Computed values

Q: What does r2SCAN give for PdSi3 (P2_1/m)?
A: The magnetic moment is 0.00 μB per atom.

Task: estimate the r2SCAN result for Fe3Pd (Pm-3n).
Answer: G-modulus 81 GPa and tensile modulus 210 GPa